Simulation summary

H-covered (11-20) surface of 4H-SiC, reaction CH3(g) + H* → CH4(g) (abstraction by a radical) at a surface Si atom, cell cross-section 1.07 nm² parallel to the surface by r2SCAN+rVV10 (remark: not checked against measurements) -> adsorption energy of the reactant before it reacts (negative values mean binding) -0.14 eV, reaction energy after desorption of the gaseous product, relative to the separated reactants -0.77 eV, energy of the adsorbed products relative to the separated reactants, before desorption -0.91 eV, E_des (product) 0.14 eV
Si(111), with one H on each top Si atom, etch step (*Si)3Si• + BCl3(g) → (*Si)3SiCl + BCl2(g) (the dangling bond taking Cl from BCl3), 1.15 nm² cell by r2SCAN+rVV10 (remark: not checked against measurements; a state is metallic, and so sensitive to the k-mesh) -> ΔE_ads prior to reaction (< 0 when bound) -0.47 eV